Computed values

- Pb2CdO2Br2 (C2/m): HSE06 calculated band gap 3.09 eV
- Rb₃CoS₃ (No. 176): r²SCAN formation enthalpy -1.02 eV per atom